DFT results

r2SCAN meta-GGA predicts that ordered Cd₀.₂₅Zn₀.₇₅S (#215) has a static dielectric constant of 9.